Calculated properties

Crystal  Space group  System  Theory  Remark  Bulk modulus [GPa]
Ag₂V₃  No. 139  -  DFT-r2SCAN  -  143
CoF₆Ga  No. 148  -  PET-OMat-S (machine-learned potential)  -  33
CaCoGe  No. 12  at 6 GPa  DFT-PBEsol  -  81
Co₃Fe₇Ni₃Pd  No. 99  -  DFT-r2SCAN  doubtful: it relaxed to a cell whose proportions differ from the given one's by over 8%  191
CaTa7O9  P4/mmm  -  DFT-HSE06  -  241
FeMnSi₂  No. 123  -  DFT-PBEsol  -  254
BaBiO₆P  No. 149  -  DFT-PBEsol  -  100
InGaTe2  P3m1  -  MACE-MPA-0+D3(BJ) (machine-learned potential)  -  23
ZrFeS2  Pmma  -  SevenNet-l3i5 (machine-learned potential)  not the ground state  97
Ir₂Nb₅Zr  No. 115  -  SevenNet-l3i5 (machine-learned potential)  -  201
ordered Si₀.₅Ge₀.₅  No. 58  on the lattice of SiSn  SevenNet-0 (machine-learned potential)  -  22
Ag₃S₃TaTe  No. 160  -  MACE-MPA-0 (machine-learned potential)  -  19